DFT results

[PET-MAD-S 1.6 (machine-learned potential)] InCs2Sb (Amm2, #38): enthalpy of formation = -0.47 eV/atom
[r²SCAN] GaCd2AgSeS3 (Cm, #8): enthalpy of formation = -0.71 eV/atom
[MACE-MPA-0 (machine-learned potential)] MoVZr2 (Fm-3m, #225) (remark: not the ground state): enthalpy of formation = 0.11 eV/atom
[r2SCAN+D3(BJ)] MgSb2F8 (C2/m, #12): enthalpy of formation = -2.84 eV/atom
[LDA] In2TlRbCl4 (P2/m, #10) (remark: doubtful: it includes the strain energy of another functional's geometry): enthalpy of formation = -1.17 eV/atom
[AM05] ordered Mg0.5Zn1.5LaAl2 (P-4m2, #115): enthalpy of formation = -0.36 eV/atom
[LDA] MgSrBaP2 (Cm, #8) (remark: doubtful: it includes the strain energy of another functional's geometry): enthalpy of formation = -1.06 eV/atom
[LAK] Ta2Nb2GeSi (P4mm): enthalpy of formation = -0.38 eV/atom
[GGA-PBEsol] Al2Pt2Ba (I4/mmm, #139): enthalpy of formation = -0.89 eV/atom
[GGA-PBEsol] InAsS4 (I-4, #82): enthalpy of formation = -0.20 eV/atom
[MACE-MPA-0 (machine-learned potential)] ordered WTiGe0.5Si3.5 (P4mm, #99): enthalpy of formation = -0.35 eV/atom
[HSE] C15 Laves phase V2Ta: enthalpy of formation = -0.17 eV/atom
[LDA] Au3AgTa6 (Amm2, #38) (remark: doubtful: it includes the strain energy of another functional's geometry): enthalpy of formation = -0.11 eV/atom
[HSE] PtRh2V (P4/mmm, #123) (remark: doubtful: it includes the strain energy of another functional's geometry): enthalpy of formation = -0.52 eV/atom
[GGA-PBEsol] Au2Ni4In2BC (I4/mmm): enthalpy of formation = 0.13 eV/atom
[mBEEF] AgRuSr2Si2 (P-4m2, #115) (remark: doubtful: it includes the strain energy of another functional's geometry): enthalpy of formation = -0.28 eV/atom
[GGA-PBEsol] ordered ZnGe0.5Si0.5N2 (I-4, #82): enthalpy of formation = -0.59 eV/atom
[optB86b-vdW] Cr2W (Fd-3m, #227): enthalpy of formation = 0.07 eV/atom
[optB86b-vdW] Cs6Te2SeS (P3) (remark: doubtful: it includes the strain energy of another functional's geometry): enthalpy of formation = -1.11 eV/atom
[r2SCAN+rVV10] Co7Ag (P4/mmm, #123): enthalpy of formation = 0.11 eV/atom
[rVV10] MgMoO4 (Cmcm): enthalpy of formation = -2.49 eV/atom [expt.: MgMoO4 (C2/m): formation enthalpy = -1401.2 kJ/mol, or -2.4205 eV/atom (298 K)]
[WC] BaY4Ca (P4/mmm): enthalpy of formation = 0.10 eV/atom
[PET-OMat-S (machine-learned potential)] TlAl2Mn3Ti6 (Cmmm, #65): enthalpy of formation = -0.27 eV/atom
[r²SCAN] TaTi7C4 (R3m, #160): enthalpy of formation = -0.77 eV/atom